First-principles data

With DFT (PBE), we obtain for rhombohedral CoPtOSe [R3m] (+1.5% uniaxial strain along [11-20]) an average strain perpendicular to the loading direction of -0.446 %.